Computed values

When a 4-atom Nb cluster on bare Ge(100), with buckled dimers (p(2×2)) (lowest form found, unreacted with the surface) is calculated with DFT (PBEsol) (remark: the same calculation in r2SCAN+rVV10 missed its lab check; may include a change of the surface itself; an atom lies within the surface; the program warned about an electronic state; the flat form isn't level), the energy to detach one atom as an isolated adatom is 1.01 eV.
We ran DFT (PBEsol) on Ni_3 supported on CH₃-passivated Si(111), every top-layer Si atom capped by a single CH₃ (lowest total energy among the structures sampled, no cluster-surface reaction) (remark: the same calculation in r2SCAN+rVV10 missed its lab check; an atom lies within the surface; may include a change of the surface itself; the lowest form lies wholly beneath the top layer; a much lower form may have been missed; a cluster fell apart in this method; the flat form isn't level) and found that its energy to detach one atom as an isolated adatom is 0.41 eV.